Formula & Symmetry & Case & Functional & Remark & Specific surface energy [J/m^2] \\
\hline
Heusler SnZrCo2 & - & (331) surface plane & r2SCAN & - & 2.2 \\
Hf2O & Pnnm, orthorhombic & (101) surface plane & r2SCAN & - & 2.0 \\
AlHo2Si2 & Immm, orthorhombic & (121) surface plane & r2SCAN & - & 1.2 \\
orthorhombic ZnSiN2 & Pna21, orthorhombic & (110) surface plane & r2SCAN & may be polar & 2.3 \\
ZnMoN2 & P63mc & (11-20) surface & r²SCAN+rVV10 & - & 2.8 \\
CoFe4 & I4/m, tetragonal & (231) surface plane & r2SCAN & - & 2.7 \\
InPd2La & P63/mmc, hexagonal & (0001) surface plane & r2SCAN & - & 1.1 \\
Bi3Sr5O12 & P-1, triclinic & (001) surface plane & r2SCAN & - & 0.9 \\
Ga4Co4Ho3 & Immm, orthorhombic & (101) surface plane & r2SCAN & - & 1.5 \\
Zr4Au3 & I4/mmm & (001) surface & r2SCAN & - & 1.3 \\
La8GaAl7O24 & Pm-3m & (211) surface & r2SCAN & - & 1.9 \\
Zn2BaO3 & Cmc21, orthorhombic & (010) surface plane & r2SCAN & - & 0.7 \\
Al2S3 & Cc, monoclinic & (110) surface plane & r2SCAN & may be polar & 0.6 \\
TiZn3Hg8Te12 & P1, triclinic & (100) surface plane & r²SCAN+rVV10 & - & 0.4 \\
InGe2SbTe5 & P3m1, trigonal & (01-13) surface plane & r²SCAN+rVV10 & - & 0.4 \\
calcite-type InBO3 & - & (10-17) surface plane & r2SCAN & - & 1.2 \\
Tm8Pb15CaSb8O48 & P1, triclinic & (10-1) surface plane & r2SCAN & - & 0.8 \\
CaLaPd4Si4 & P4/mmm & (102) surface & r2SCAN & - & 1.2 \\
Cu7Ni5 & P-3m1, trigonal & (01-13) surface plane & r2SCAN & - & 1.9 \\
Sn4Rh3 & Pnma, orthorhombic & (201) surface plane & r2SCAN & - & 1.0 \\
monoclinic As2Se3 & P21/c & (010) surface & r²SCAN+rVV10 & - & 0.2 \\
Mo3InTe3 & P63/m, hexagonal & (11-20) surface plane & r2SCAN & - & 0.1 \\
NiHfSi2 & P4/nmm, tetragonal & (001) surface plane, alternate slab termination, spin-restricted & r2SCAN & - & 2.2 \\
orthorhombic MoB & - & (010) surface plane & r²SCAN+rVV10 & - & 3.2 \\